{"compound": "low-density amorphous structure of InGaZnO4 at 4.75 grams per cubic centimetre", "system": "O atom (neighbours Ga at 1.81 Å (which has 3 O), Zn at 1.91 Å (4 O), In at 2.08 Å (5 O); 3.01 Å from the defect) at an O vacancy (charge +1; the missing O was bonded to 1 In and 2 Ga; nearest metals In at 1.8 Å, Ga at 1.8 Å, Ga at 2.8 Å, Ga at 3.2 Å and Zn at 3.6 Å)", "method": "HSE06 on r²SCAN geometries", "remark": "not checked against measurements; a learned potential made the glass; this form is never the stable one in HSE06", "¹⁷O Fermi contact term [MHz]": -37.8, "smallest-magnitude ¹⁷O A-tensor principal component [MHz]": -28.0, "intermediate-magnitude ¹⁷O A-tensor principal component [MHz]": -28.1, "¹⁷O hyperfine coupling Azz (largest-magnitude principal value) [MHz]": -57.2}